At the HSE06 hybrid DFT level, La2BiTe in Cmme, no. 67 (under biaxial strain of +0.75% in the (001) plane) shows a volume of 35.4 Å³ per atom.
At the PBEsol+D3(BJ) level, C2H6N10S2 in P-1, no. 2 shows a volume of 10.2 Å³ per atom.
According to AK13, Zn5HgSe6 in P1, no. 1 has a calculated band gap of 1.24 eV.
According to r2SCAN meta-GGA, Mo2FeB2 in P4/mbm, no. 127 (under biaxial strain of +0.8% in the (110) plane) has a density of states within about 0.2 eV of the Fermi level of 0.474 states/eV per atom, a spin polarisation near the Fermi level of 8.75 %, a largest spin moment on one atom of 2.261 μB, an energy relative to the unstrained cell of 2.472 meV/atom and a mean in-plane stress, positive in tension of 4.687 GPa.